Calculations on Ca2AuAs in Fm-3m with r²SCAN yield a D_calc of 6.180 g cm⁻³, an avg. NN distance rNN of 3.132 Å, a lattice parameter along the a axis of 7.233 Å and a ⟨d⟩ from the As site to its 8 NNs of 3.132 Å.
Calculations on Ru2PdPtO8 in Immm with HSE06 yield a DOS near EF (about ±0.4 eV) of 0.257 states/eV per atom.
With PBEsol, we obtain for La2Cu4ZnHg3 in C222 a mean interatomic distance between mercury and its 4 nearest neighbouring atoms of 2.684 Å.
With r²SCAN, we obtain for Hf2WPt in #225 an electron-phonon coupling strength λ of 0.113 and an electron mean free path λ (300 K) of 23.89 nm.
With LDA, we obtain for AlPS2Se2 in #1 a cell volume per atom of 22.7 Å³/atom.
With HSE06, we obtain for MgZnSeS in Pna21 a cell volume per atom of 23.0 Å³/atom.
Calculations on Pb4SSe2Te in #10 (biaxially strained by +1.6% in the (001) plane, cell otherwise fixed) with r²SCAN yield an avg. NN distance rNN of 3.110 Å, a shortest S–neighbor distance in the first coordination shell of 3.088 Å and a maximum distance from S to its first-shell neighbors of 3.114 Å.
With CHGNet 0.3.0 (machine-learned potential), we obtain for WAs2 in C2/m (+1% biaxial strain in the (001) plane, other dimensions held) a lowest zone-center optical phonon frequency (negative if imaginary) of 68.74 cm-1.
With SOGGA, we obtain for Ca3AlO in #221 (uniaxial strain ∥ [110]: +1%, transverse dimensions constant) (remark: without LO-TO splitting) a highest-frequency Γ mode without LO–TO splitting of 283 cm-1.
With r²SCAN, we obtain for HfSn2S2Se4 in #156 (remark: doubtful: it includes the strain energy of another functional's geometry) a formation energy from the elements of -0.85 eV atom⁻¹.
With PBEsol, we obtain for Ta4WRu3 in #123 a cell volume per atom of 15.8 Å³/atom.
With r²SCAN+rVV10, we obtain for Rb2CuBr3Cl in #38 (remark: not the ground state) a formation energy from the elements of -1.53 eV atom⁻¹.
With optB88-vdW, we obtain for CdI2-type SiS2 in #164 a lowest zone-center optical phonon frequency (negative if imaginary) of 230.0 cm-1.
Calculations on LaCoAl5 in #123 with PBEsol+DMFT yield a highest long-lived on-site d-electron moment in the paramagnetic (PM) phase of 0.071 μ_B, an instantaneous d-shell moment (maximum over sites) of 1.336 μ_B and a m*/m_band of 1.094.
With HSE06, we obtain for W3Ti in #25 a formation energy from the elements of 0.11 eV atom⁻¹.
Calculations on Al4N3P in #25 with PBEsol+D3(BJ) yield a formation energy from the elements of -1.12 eV atom⁻¹.
Calculations on SnH4 in #15 (at p = 2 GPa) with HSE06+D3 yield a cell volume per atom of 12.4 Å³/atom.
With TASK, we obtain for CaBeSi2As4 in #82 (remark: doubtful) an effective mass of electrons of 0.63 m_0.
With RPA@r²SCAN, we obtain for Sr2SeTe in R-3m a formation energy from the elements of -2.17 eV atom⁻¹.
With PBEsol, we obtain for Fr2CsK3Br6 in #12 a polycrystalline longitudinal sound velocity of 2.365 km s⁻¹, a S-wave velocity of the polycrystalline material of 1.280 km s⁻¹ and a θD^el of 123.0 K.
With HISS, we obtain for VP4 in #15 a cell volume per atom of 15.2 Å³/atom.
Calculations on InAl2P2As in #156 (under biaxial strain of +4.5% in the (10-10) plane) with LDA yield a calculated band gap of 0.17 eV.
Calculations on Zn2SnSe4 in #82 with PBEsol yield a cell volume per atom of 24.7 Å³/atom.
With PBEsol, we obtain for WAg2Cu in #139 a C13 of 163.7 GPa, a C33 of 235.2 GPa, a C44 of 88.14 GPa, a ħω_p (directional average) of 3.620 eV, an ab-plane unscreened plasma frequency of 3.750 eV and a free-carrier plasma energy in the c direction of 3.346 eV.